DFT results

YScAgCu (P4mm), palladium on the copper site (Pd_Cu), 1 in 8 / DFT-LDA / density of states within about 0.4 eV of the Fermi level 0.846 states/eV per atom